Simulation summary

Calculations on V3Cr5 (space group P4/mmm, #123) with HSE06 hybrid DFT yield a cell volume per atom of 11.7 A^3/atom.
With r2SCAN+rVV10+SOC, we obtain for Au2AsPSe8 (space group P1, #1) a cell volume per atom of 28.9 A^3/atom.
With r2SCAN meta-GGA, we obtain for CaLaTi2O6 (space group R32, #155) a cell volume per atom of 11.8 A^3/atom.
With GGA-PBEsol, we obtain for MgZn2Se2Te (space group Imm2, #44) a cell volume per atom of 25.5 A^3/atom.
With rev-vdW-DF2, we obtain for La3BiAs2 (space group Immm, #71) a cell volume per atom of 31.9 A^3/atom.
Calculations on ZrTiCSe (space group R3m, #160) with r2SCAN meta-GGA yield a cell volume per atom of 14.9 A^3/atom.
With r2SCAN meta-GGA, we obtain for Ag2FeSiS4 (space group Fmm2) a cell volume per atom of 20.7 A^3/atom.
With r2SCAN meta-GGA, we obtain for arsenopyrite-type IrN2 (+1.2% axial strain in the [010] direction) a cell volume per atom of 9.2 A^3/atom.